rhombohedral Bi4Se3(0001) grown on cation-ordered rock-salt Li3NbO4(110) | r2SCAN+rVV10 (remark: this method failed a lab check: work of separation) | W_sep 0.315 J m⁻²
orthorhombic Si2N2O(110) grown on wurtzite-derived Zn2PN3(100) | r2SCAN+rVV10 | W_sep 2.74 J m⁻² | shortest interatomic distance across the interface 1.77 Å | interface dipole barrier 1.07 eV